Calculated properties

r2SCAN run on magnesium titanium oxide Mg₃TiO₅ [Cmme] finished: volume = 10 Å³ per atom